r2SCAN+SOC gives MoW2Pt6Cu3 (Cmmm) (remark: doubtful: it includes the strain energy of another functional's geometry) an E_mix (ref. WPt2Cu and MoPt2Cu, both P4/mmm) of -0.993 meV per atom.